Calculated properties

Crystal, Space group, Case, Theory, Remark, E_b of the most stable configuration found (E_b > 0 for attraction) [eV]
hexagonal Ru, P63/mmc, "C-O pair (interstitial C and interstitial O), 96 atoms in the defect-free supercell", PBEsol on rescaled r2SCAN geometries, not checked against measurements; may not be converged with the cell's size, 0.021